DFT results

| Compound | System | Theory | Remark | out-of-plane IR intensity per cell [km/mol] |
|---|---|---|---|---|
| (101) surface of α-cristobalite SiO2 with 4.9 Q³ silanols/nm² | band of the antisymmetric Al-O stretch of OH bonded to Al (one mode per cell) at the reacting site before the step Al-O-H* + HfCl4 → Al-O-HfCl3* + HCl (earlier: AlMe3 monomer binds at O-H and loses Me as CH4, then H2O replaces the grafted group's Me with OH, releasing CH4 (twice)), simulation cell of 1.6 nm² | PBEsol | not checked against measurements | 14 |
| Si(100)-(2×1), with one H on each dimer atom | band of the C-H stretch of CH bonded to two C (4 modes per cell) at the reacting site after the step Si-H* + CoCp2 → Si-C5H5* + CoH(C5H5), 1.2 nm² cell | r2SCAN+rVV10 | not checked against measurements; the product may have lower forms | 1.7 |